Calculated properties

At the r²SCAN+U+rVV10 level, monoclinic Tl2MoBr4Cl2 (space group C2/m, no. 12) shows a 6s orbital population per Tl atom (occupied states) of 2.0, a centroid of the occupied Tl 6s PDOS (E_VBM = 0) of -3.43 eV, a 6p orbital population per Tl atom (occupied states) of 0.8, a 4d orbital population per Mo atom (occupied states) of 4.5, a centroid of the occupied Mo 4d PDOS (E_VBM = 0) of -3.36 eV and a 4p orbital population per Br atom (occupied states) of 5.3.